At the r2SCAN level, a Ga atom (neighbours O at 1.88, 1.93 and 1.94 Å; H at 1.54 Å; nearest metal Ga at 2.76 Å; 1.54 Å from the defect) at an O vacancy holding one H (charge 0; as H on metal; the missing O was bonded to 3 Ga; nearest metals Ga at 1.6 Å, Ga at 1.8 Å, Ga at 2.3 Å, Ga at 3.3 Å and Ga at 3.7 Å) in amorphous Ga2O3 (remark: not checked against measurements; a learned potential made the glass; this method's Ga and In couplings were 30 to 70% too small in two measured radicals; the isotropic part lacks core polarization; this form is never the stable one in HSE06) shows an a_iso for ⁶⁹Ga of -95.0 MHz, a ⁶⁹Ga principal HFCC (smallest in magnitude) of -58.0 MHz, an intermediate-magnitude ⁶⁹Ga A-tensor principal component of -112 MHz and a principal ⁶⁹Ga HFCC (largest in magnitude) of -115 MHz.
At the HSE06 on r2SCAN geometries level, a Ga atom (neighbours O at 1.94, 1.95, 1.99 and 2.01 Å; H at 1.65 Å; nearest metal Ga at 2.97 Å; 1.65 Å from the defect) at an O vacancy holding one H (charge 0; as H on metal; the missing O was bonded to 2 In and 1 Ga; nearest metals Ga at 1.8 Å, In at 2.4 Å, In at 2.5 Å, Ga at 3.1 Å and Zn at 3.2 Å) in amorphous In-Ga-Zn-O (In:Ga:Zn = 3:1:2) (remark: not checked against measurements; a learned potential made the glass; it may ionize in a larger cell; this method's Ga and In couplings were 30 to 70% too small in two measured radicals; the isotropic part lacks core polarization; this form is never the stable one in HSE06) shows an a_iso for ⁶⁹Ga of 229 MHz, a ⁶⁹Ga principal HFCC (smallest in magnitude) of 214 MHz, an intermediate-magnitude ⁶⁹Ga A-tensor principal component of 215 MHz and a principal ⁶⁹Ga HFCC (largest in magnitude) of 256 MHz.
According to r2SCAN, a Ga atom (neighbours O at 1.84, 1.84 and 1.89 Å; nearest metal Zn at 2.83 Å; 1.85 Å from the defect) with the most spin in its sphere at an O vacancy holding one H (charge 0; as H on metal; the missing O was bonded to 2 In, 1 Ga and 1 Zn; nearest metals Zn at 1.7 Å, Ga at 1.9 Å, In at 2.3 Å, In at 2.6 Å and In at 3.9 Å) in amorphous InGaZnO4 of low density (5.24 g/cm³) (remark: not checked against measurements; a learned potential made the glass; this method's Ga and In couplings were 30 to 70% too small in two measured radicals; the isotropic part lacks core polarization; this form is never the stable one in HSE06) has an a_iso for ⁶⁹Ga of 1593 MHz, a ⁶⁹Ga principal HFCC (smallest in magnitude) of 1534 MHz, an intermediate-magnitude ⁶⁹Ga A-tensor principal component of 1535 MHz and a principal ⁶⁹Ga HFCC (largest in magnitude) of 1712 MHz.
According to HSE06 on r2SCAN geometries, a Ga atom (neighbours O at 1.84, 1.84, 1.85 and 1.95 Å; H at 1.96 Å; nearest metal Zn at 2.84 Å; 1.96 Å from the defect) at an O vacancy with one H 2.5 Å away (charge 0; as H on metal; the missing O was bonded to 1 Ga and 2 Zn; the metals nearest to the vacant site are Ga at 1.6 Å, Zn at 1.7 Å, Zn at 2.3 Å, Ga at 3.2 Å and Ga at 3.4 Å) in Ga-Zn-O in the amorphous phase (Ga:Zn at. ratio 1:1) (remark: not checked against measurements; a learned potential made the glass; this method's Ga and In couplings were 30 to 70% too small in two measured radicals; the isotropic part lacks core polarization; this form is never the stable one in HSE06) has an a_iso for ⁶⁹Ga of -19.6 MHz, a ⁶⁹Ga principal HFCC (smallest in magnitude) of -15.3 MHz, an intermediate-magnitude ⁶⁹Ga A-tensor principal component of -21.5 MHz and a principal ⁶⁹Ga HFCC (largest in magnitude) of -22.2 MHz.
According to LAK on r2SCAN geometries, the metal with the most spin at an O vacancy holding one H (charge 0; with one electron trapped on metals) in amorphous In-Ga-Zn-O (In:Ga:Zn = 2:1:1) (remark: not checked against measurements; a learned potential made the glass; the isotropic part lacks core polarization; such forms are almost never the stable ones; some sites may ionize in a larger cell; some sites ionize in HSE06; some sites have a separate and much higher structure than the next lower charge's) has an isotropic ⁶⁹Ga hyperfine coupling, mean over 5 sites where that is Ga of 2175 MHz, a minimum isotropic ⁶⁹Ga HFC over 5 sites where that is Ga of 992 MHz, an isotropic ⁶⁹Ga hyperfine coupling, highest of 5 sites where that is Ga of 2993 MHz and an A_iso of ⁶⁹Ga, 1σ scatter over 5 sites where that is Ga of 807 MHz.
According to r2SCAN, a Ga atom (neighbours O at 1.83, 1.84, 1.86 and 1.87 Å; nearest metal Ga at 3.06 Å; 2.59 Å from the defect) at interstitial H (charge 0; as unbonded H; nearest metals Zn at 2.4 Å, Ga at 2.6 Å, Ga at 2.7 Å, Ga at 2.7 Å and Ga at 2.8 Å) in Ga-Zn-O in the amorphous phase (Ga:Zn at. ratio 5:1) (remark: a learned potential made the glass; this method's Ga and In couplings were 30 to 70% too small in two measured radicals; the isotropic part lacks core polarization; this form is never the stable one in HSE06) has an a_iso for ⁶⁹Ga of -42.6 MHz, a ⁶⁹Ga principal HFCC (smallest in magnitude) of -41.3 MHz, an intermediate-magnitude ⁶⁹Ga A-tensor principal component of -43.0 MHz and a principal ⁶⁹Ga HFCC (largest in magnitude) of -43.7 MHz.
According to r2SCAN, a Ga atom (neighbours O at 1.83, 1.83, 1.89 and 1.90 Å; nearest metal Ga at 3.15 Å; 4.43 Å from the defect) at an O vacancy holding one H (charge 0; as H on metal; the missing O was bonded to 2 Ga and 1 Zn; nearest metals Ga at 1.8 Å, Ga at 1.8 Å, Zn at 1.9 Å, Zn at 3.3 Å and Zn at 3.4 Å) in Ga-Zn-O in the amorphous phase (Ga:Zn at. ratio 1:5) (remark: not checked against measurements; a learned potential made the glass; it may ionize in a larger cell; this method's Ga and In couplings were 30 to 70% too small in two measured radicals; the isotropic part lacks core polarization; this form is never the stable one in HSE06) has an a_iso for ⁶⁹Ga of 52.5 MHz, a ⁶⁹Ga principal HFCC (smallest in magnitude) of 51.0 MHz, an intermediate-magnitude ⁶⁹Ga A-tensor principal component of 51.4 MHz and a principal ⁶⁹Ga HFCC (largest in magnitude) of 55.0 MHz.
At the HSE06 on r2SCAN geometries level, a Ga atom (neighbours O at 1.83, 1.86, 2.00 and 2.19 Å; H at 1.67 Å; nearest metal Ga at 2.96 Å; 1.67 Å from the defect) at an O vacancy holding one H (charge 0; as H on metal; the missing O was bonded to 2 Ga and 1 Zn; nearest metals Zn at 1.7 Å, Ga at 2.1 Å, Ga at 2.1 Å, Ga at 3.4 Å and Zn at 3.4 Å) in Ga-Zn-O in the amorphous phase (Ga:Zn at. ratio 1:2) (remark: not checked against measurements; a learned potential made the glass; it may ionize in a larger cell; this method's Ga and In couplings were 30 to 70% too small in two measured radicals; the isotropic part lacks core polarization; this form is never the stable one in HSE06) shows an a_iso for ⁶⁹Ga of 382 MHz, a ⁶⁹Ga principal HFCC (smallest in magnitude) of 362 MHz, an intermediate-magnitude ⁶⁹Ga A-tensor principal component of 363 MHz and a principal ⁶⁹Ga HFCC (largest in magnitude) of 419 MHz.
According to HSE06 on r2SCAN geometries, a Ga atom (neighbours O at 1.85, 1.85 and 1.88 Å; nearest metal Zn at 2.69 Å; 1.83 Å from the defect) with the most spin in its sphere at an O vacancy holding one H (charge 0; as H on metal; the missing O was bonded to 1 Ga and 3 Zn; nearest metals Zn at 1.6 Å, Ga at 1.8 Å, Zn at 2.2 Å, Zn at 2.7 Å and Zn at 3.5 Å) in amorphous In-Ga-Zn-O (In:Ga:Zn = 1:3:6) (remark: not checked against measurements; a learned potential made the glass; this method's Ga and In couplings were 30 to 70% too small in two measured radicals; the isotropic part lacks core polarization; this form is never the stable one in HSE06) has an a_iso for ⁶⁹Ga of 1530 MHz, a ⁶⁹Ga principal HFCC (smallest in magnitude) of 1460 MHz, an intermediate-magnitude ⁶⁹Ga A-tensor principal component of 1464 MHz and a principal ⁶⁹Ga HFCC (largest in magnitude) of 1665 MHz.
According to r2SCAN, a Ga atom (neighbours O at 1.84, 1.85 and 1.97 Å; nearest metal In at 2.99 Å; 2.13 Å from the defect) with the most spin in its sphere at an O vacancy with one H 3.1 Å away (charge 0; as a hydroxyl; the missing O was bonded to 1 In and 2 Ga; the metals nearest to the vacant site are Ga at 1.5 Å, Ga at 1.5 Å, Ga at 3.0 Å, In at 3.0 Å and In at 3.4 Å) in In-Ga-O in the amorphous phase (In:Ga at. ratio 1:5) (remark: not checked against measurements; a learned potential made the glass; this method's Ga and In couplings were 30 to 70% too small in two measured radicals; the isotropic part lacks core polarization; this form is never the stable one in HSE06) has an a_iso for ⁶⁹Ga of 3752 MHz, a ⁶⁹Ga principal HFCC (smallest in magnitude) of 3665 MHz, an intermediate-magnitude ⁶⁹Ga A-tensor principal component of 3666 MHz and a principal ⁶⁹Ga HFCC (largest in magnitude) of 3925 MHz.
According to HSE06 on r2SCAN geometries, a Ga atom (neighbours O at 1.84, 1.86, 1.87 and 2.18 Å; H at 2.05 Å; nearest metal Ga at 2.89 Å; 1.92 Å from the defect) at an O vacancy holding one H (charge 0; as H on metal; the missing O was bonded to 2 In and 2 Ga; nearest metals Ga at 1.9 Å, Ga at 2.1 Å, In at 2.2 Å, In at 2.6 Å and Ga at 3.4 Å) in amorphous In-Ga oxide (In:Ga = 2:1) (remark: not checked against measurements; a learned potential made the glass; the structure isn't a minimum in HSE06; it may ionize in a larger cell; this method's Ga and In couplings were 30 to 70% too small in two measured radicals; the isotropic part lacks core polarization; this form is never the stable one in HSE06) has an a_iso for ⁶⁹Ga of 302 MHz, a ⁶⁹Ga principal HFCC (smallest in magnitude) of 286 MHz, an intermediate-magnitude ⁶⁹Ga A-tensor principal component of 287 MHz and a principal ⁶⁹Ga HFCC (largest in magnitude) of 334 MHz.
At the r2SCAN level, a Ga atom (neighbours O at 1.87, 1.88 and 1.93 Å; nearest metal Zn at 2.83 Å; 1.86 Å from the defect) with the most spin in its sphere at an O vacancy (charge +1; the missing O was bonded to 2 Ga and 1 Zn; nearest metals Ga at 1.9 Å, Zn at 2.2 Å, Ga at 2.7 Å, Ga at 3.1 Å and Ga at 3.3 Å) in Ga-Zn-O in the amorphous phase (Ga:Zn at. ratio 2:1) (remark: not checked against measurements; a learned potential made the glass; this method's Ga and In couplings were 30 to 70% too small in two measured radicals; the isotropic part lacks core polarization; this form is never the stable one in HSE06) shows an a_iso for ⁶⁹Ga of 2852 MHz, a ⁶⁹Ga principal HFCC (smallest in magnitude) of 2783 MHz, an intermediate-magnitude ⁶⁹Ga A-tensor principal component of 2786 MHz and a principal ⁶⁹Ga HFCC (largest in magnitude) of 2988 MHz.